First-principles data

BeCdSe2 [P-4m2, #115], at the lattice parameters of BeZnSe2 | PBEsol | lowest zone-center optical phonon frequency (negative if imaginary) 62.37 1/cm | average high-frequency dielectric constant 7.058 | direction-averaged n(0) 2.657 | ne − no 0.020
MnRe3Ga4Si4 [I4mm, #107], uniaxial strain ∥ [110]: +1.5% | r²SCAN | average transverse strain -0.355 %